Calculated properties

* CaGdCuS3 in Cmcm, orthorhombic: r2SCAN electric field gradient Vzz at Ca -1.69 ×10²¹ V/m², Ca quadrupolar asymmetry parameter ηQ 0.68, magnitude of the Ca quadrupole coupling constant 1.67 MHz, highest pure quadrupole resonance frequency of calcium 0.340 MHz, electric field gradient Vzz at Gd 5.22 ×10²¹ V/m², Gd quadrupolar asymmetry parameter ηQ 0.23